Simulation summary

Crystal & Space group & Case & Theory & Result \\
\hline
Pb3TiSn2O9 & P3m1 & Bi substituting for Pb (site 3 of 3), 1 in 6 & DFT (r2SCAN) & a 5.766 angstrom; lattice parameter c 7.120 angstrom; average nearest-neighbor distance at the 3-coordinate dopant site 2.236 angstrom; per-atom volume change ΔV/V_0 2.449 % \\
Sc6MnAs2 & - & film with its surfaces parallel to the (10-10) planes, thickness ≈ 12 Å, indices referred to the ordered cell & DFT-PBEsol & a 3.823 angstrom; lattice constant b 7.212 angstrom; average nearest-neighbor distance 2.689 angstrom; distance between the outermost atomic planes 10.82 angstrom \\